DFT results

With r2SCAN+rVV10 shifted to the HSE06 gap, we obtain for W(PO₄)₂ (space group P-3m1, trigonal) a long-wavelength refractive index of 2.07, a high-frequency dielectric constant of 4.28, a refractive index at a wavelength of 589 nm of 2.18, a static electronic birefringence of 0.018, a Δn at 589 nm of 0.031 and an Abbe number Vd of 12.
Calculations on Rb₂Ge₃P₃ (space group C2/m, monoclinic) with r2SCAN+rVV10 shifted to the HSE06 gap yield a long-wavelength refractive index of 2.75, a high-frequency dielectric constant of 7.56, a refractive index at a wavelength of 589 nm of 3.13, a static electronic birefringence of 0.281, a Δn at 589 nm of 0.355 and an absorption threshold for vertical transitions at α = 1 μm⁻¹ of 2.27 eV.
Calculations on C5H7Cl2NO2 (space group P21/c) with r2SCAN+rVV10 shifted to the HSE06 gap yield a long-wavelength refractive index of 1.74, a high-frequency dielectric constant of 3.04, a refractive index at a wavelength of 589 nm of 1.79, a static electronic birefringence of 0.237, a Δn at 589 nm of 0.275 and an Abbe number Vd of 22.
With r2SCAN+rVV10 shifted to the HSE06 gap, we obtain for RbAgPuCl₅ (rubidium silver plutonium chloride) (space group C2/c, monoclinic) a long-wavelength refractive index of 1.68, a high-frequency dielectric constant of 2.84, a refractive index at a wavelength of 589 nm of 1.71, a static electronic birefringence of 0.021, a Δn at 589 nm of 0.022 and an Abbe number Vd of 40.
Calculations on SrGeV₂O₈ (space group C2/m, monoclinic) with r2SCAN shifted to the HSE06 gap yield a long-wavelength refractive index of 1.95, a high-frequency dielectric constant of 3.79, a refractive index at a wavelength of 589 nm of 1.99, a static electronic birefringence of 0.084, a Δn at 589 nm of 0.088 and an Abbe number Vd of 28.
Calculations on C₂₄H₂₈Nd₂O₂₆ (space group P-1, triclinic) with r2SCAN+rVV10 shifted to the HSE06 gap yield a long-wavelength refractive index of 1.76, a high-frequency dielectric constant of 3.10, a refractive index at a wavelength of 589 nm of 1.84, a static electronic birefringence of 0.357, a Δn at 589 nm of 0.458 and an Abbe number Vd of 9.3.
Calculations on (NH4)2NaAlF6 (space group Fm-3m) with r2SCAN shifted to the HSE06 gap yield a long-wavelength refractive index of 1.40, a high-frequency dielectric constant of 1.97, a refractive index at a wavelength of 589 nm of 1.41, an Abbe number Vd of 120, an absorption threshold for vertical transitions at α = 1 μm⁻¹ of 9.41 eV and a theoretical onset–gap separation (E_onset − E_gap) of 0.34 eV.
With r2SCAN+rVV10 shifted to the HSE06 gap, we obtain for Y₂Sc₄Se₉ (yttrium scandium selenide) (space group P-3c1, trigonal) a long-wavelength refractive index of 2.71, a high-frequency dielectric constant of 7.36, a refractive index at a wavelength of 589 nm of 3.06, a static electronic birefringence of 0.017, a Δn at 589 nm of 0.066 and an absorption threshold for vertical transitions at α = 1 μm⁻¹ of 2.45 eV.